Calculated properties

We ran r2SCAN meta-GGA on a Zn atom (bonded to 3 O; 3.52 Å from the defect) at interstitial H (charge +1; as a hydroxyl; nearest metals Zn at 2.5 Å, In at 2.6 Å, Zn at 2.6 Å, In at 2.8 Å and In at 3.0 Å) in amorphous InGaZnO4 of low density (4.75 g/cm³) (remark: such values missed their lab check; a learned potential made the glass) and found that its nuclear quadrupole coupling constant C_Q of ⁶⁷Zn is -47.0 MHz and its η (EFG) is 0.82.